Computed values

According to PBE, a (110)-oriented surface of NaCr₂S₄ in P2/m (6.0 Å thick film) has a DOS within ~0.2 eV of E_F of 0.403 states/eV per atom, a spin polarisation near the Fermi level of 99.96 % and a largest atomic spin magnetic moment of 2.287 μ_B. According to LDA, CsFe₂As₂ in I4/mmm has a DOS within ~0.2 eV of E_F of 0.872 states/eV per atom, a spin polarisation near the Fermi level of -68.40 % and a largest atomic spin magnetic moment of 0.954 μ_B. According to PBEsol, the (001) surface of Ni3Sn4 in C2/m (15.0 Å film) has a DOS within ~0.2 eV of E_F of 0.556 states/eV per atom. At the r2SCAN level, a (100)-oriented surface of TiVCo₂Si₂ in Pmn2₁ (5.4 Å thick film) shows a DOS within ~0.2 eV of E_F of 0.942 states/eV per atom.